formula	case	functional	remark	IE (positive polar face) [eV]	ionization energy of the negative polar surface [eV]	E$_{ea}$ (positively polarised face) [eV]	χ (P⁻ surface) [eV]	calculated bandgap (counting any surface states) [eV]
free-standing ZrO$_2$ slab (parent phase: polar orthorhombic Pca21, orientation: (101), cation layers: 8)	polar axis c, 1×2 cell, with 1 × (O²⁻ added on the positive face and O²⁻ taken off on the negative face) per 74 Å² cell	one-shot HSE06 on r2SCAN+rVV10 orbitals and geometries	not checked against measurements; the k-mesh can miss a band edge	7.27	6.87	2.33	1.92	4.9